First-principles data

B9MgN (R-3m), Ag at an interstitial site (Ag_i)
functional: r2SCAN meta-GGA
binding energy (BE) of one additional Ag atom: -6.14 eV
partial atomic volume of a single added Ag atom: 15.1 Å3
change in total magnetization of the cell upon insertion of one Ag atom: 0.00 μ_B

GeSi3 (P-4m2), interstitial Ag
functional: r2SCAN meta-GGA
binding energy (BE) of one additional Ag atom: -2.64 eV
partial atomic volume of a single added Ag atom: 12.8 Å3
change in total magnetization of the cell upon insertion of one Ag atom: 0.00 μ_B

Gd2Mo3O12 (P-421m), interstitial Ag
functional: r2SCAN meta-GGA
remark: may include the filling of a band
binding energy (BE) of one additional Ag atom: -2.10 eV

NaMg4P3 (sodium magnesium phosphide) (R-3m), Ag at an interstitial site (Ag_i)
functional: r2SCAN meta-GGA
binding energy (BE) of one additional Ag atom: -1.59 eV
partial atomic volume of a single added Ag atom: 11.0 Å3
change in total magnetization of the cell upon insertion of one Ag atom: 1 μ_B

La2MgRuO6 (lanthanum magnesium ruthenium oxide) (R-3), Ag at an interstitial site (Ag_i)
functional: r2SCAN meta-GGA
binding energy (BE) of one additional Ag atom: -5.42 eV
partial atomic volume of a single added Ag atom: 25.2 Å3
change in total magnetization of the cell upon insertion of one Ag atom: -1 μ_B

CoP3 (Im-3), interstitial Ag
functional: r2SCAN meta-GGA
binding energy (BE) of one additional Ag atom: -1.97 eV
partial atomic volume of a single added Ag atom: 6.1 Å3
change in total magnetization of the cell upon insertion of one Ag atom: 0.00 μ_B

Sr2Mg(PO4)2 (P21/c), interstitial Ag
functional: r2SCAN meta-GGA
binding energy (BE) of one additional Ag atom: -3.25 eV
partial atomic volume of a single added Ag atom: 24.4 Å3
change in total magnetization of the cell upon insertion of one Ag atom: 1 μ_B

GaAl3O6 (gallium aluminum oxide) (R-3), Ag at an interstitial site (Ag_i)
functional: r2SCAN meta-GGA
binding energy (BE) of one additional Ag atom: -9.89 eV
partial atomic volume of a single added Ag atom: 23.3 Å3
change in total magnetization of the cell upon insertion of one Ag atom: 1 μ_B

Gd3Ga5O12 (GGG) (Ia-3d), Ag at an interstitial site (Ag_i)
functional: r2SCAN meta-GGA
remark: may include the filling of a band, with the framework broken
binding energy (BE) of one additional Ag atom: -6.15 eV